First-principles data

PET-OMat-S (machine-learned potential) predicts that CuLiMn<sub>2</sub>O<sub>4</sub> (space group No. 2) (-2.4% biaxial strain in the (001) plane) has an energy relative to the unstrained cell of 9.566 meV/atom and a mean in-plane stress, positive in tension of -5.365 GPa. EAM (force field) gives PbTi<sub>3</sub> (space group No. 194) (+3.6% biaxial strain in the (0001) plane, other dimensions held) an energy relative to the unstrained cell of 23.62 meV/atom and a mean in-plane stress, positive in tension of 4.058 GPa. PBEsol predicts that a free-standing 2D crystal of indium monoselenide (InSe) (-0.8% uniaxial strain in its plane, at right angles to a shortest lattice vector) has an energy relative to the unstrained cell of 0.403 meV/atom and a uniaxial stress, positive in tension of -0.416 N/m. PET-MAD-S 1.6+D3(BJ) (machine-learned potential) gives ZrPtSe4 (space group P2/c) (+1% biaxial strain in the (100) plane, other dimensions held) an energy relative to the unstrained cell of 1.616 meV/atom and a mean in-plane stress, positive in tension of 1.040 GPa.